Task: estimate the DD-PBE0 on HSE06 geometries result for Ba on Hf's site next to Nb on Hf's site in monoclinic HfO2 (P21/c) (charge -2, spin 1/2, about C1 symmetry, nucleus: Hf with 7 O at 2.05 to 2.23 Å, 3.37 Å from the atom with the most spin).
Answer: integrated spin magnetization in the atom's Voronoi volume 0.005 electrons

Q: What does PBEsol on HSE06 geometries give for the Mg_{Si}-Si_{C} associate in 4H-SiC (4H polytype, charge -1, spin 1/2, on the quasi-cubic site of C and the quasi-cubic site of Si, about C3v symmetry, nucleus: Si with 4 C at 1.90 to 1.91 Å, 3.26 Å from the atom with the most spin)?
A: The integrated spin magnetization in the atom's Voronoi volume is 0.006 electrons.

Task: estimate the DD-PBE0 on HSE06 geometries result for the Al_{Si}-Al_{Si} associate in HfSiO4 (I41/amd, #141) (charge -1, spin 1/2, about Cs symmetry, nucleus: Al with 4 O at 1.70 to 1.81 Å, part of the defect, 1.81 Å from the atom with the most spin) (remark: this charge is never the stable one).
Answer: integrated spin magnetization in the atom's Voronoi volume -0.005 electrons

Q: What does r²SCAN on HSE06 geometries give for the Al_{Zr}-Vac_{O} associate in ordered Hf0.5Zr0.5O2 (Pc, #7) (polar orthorhombic phase, Hf and Zr in alternate (001) planes, charge 0, spin 1/2, on the O site with 2 Hf and 2 Zr at a mean 2.19 Å, about C1 symmetry, nucleus: Hf with 6 O at 2.03 to 2.25 Å, 3.44 Å from the atom with the most spin)?
A: The integrated spin magnetization in the atom's Voronoi volume is 0.124 electrons.

Task: estimate the PBEsol on HSE06 geometries result for N on As's site next to Sn on Ga's site in zinc-blende GaAs (F-43m) (charge 0, spin 1/2, about C3v symmetry, nucleus: Ga with 4 As at 2.46 Å, 10.39 Å from the atom with the most spin, mean of 3 alike) (remark: a mean over unlike nuclei or directions).
Answer: integrated spin magnetization in the atom's Voronoi volume 0.008 electrons

Task: estimate the r²SCAN on HSE06 geometries result for the S_{P}-Vac_{Ga} associate in GaP (charge -1, spin 1/2, about Cs symmetry, nucleus: Ga with 4 P at 2.34 to 2.38 Å, 2.34 Å from the atom with the most spin, mean of 2 alike).
Answer: integrated spin magnetization in the atom's Voronoi volume 0.003 electrons

Task: estimate the DD-PBE0 on HSE06 geometries result for the point defect Co_{Al} in α-Al2O3 (R-3c, #167) (charge -1, spin 3/2, about C3 symmetry, nucleus: Co with 6 O at 1.97 to 2.14 Å, part of the defect and with the most spin).
Answer: integrated spin magnetization in the atom's Voronoi volume 2.737 electrons

Task: estimate the PBEsol on HSE06 geometries result for the Au_{Si}-Li_{i} associate in Si (charge -1, spin 1/2, about C1 symmetry, nucleus: Si with 3 Si at 2.34 to 2.37 Å, 1 Au at 2.44 Å and 1 Li at 2.71 Å, with the most spin).
Answer: integrated spin magnetization in the atom's Voronoi volume 0.189 electrons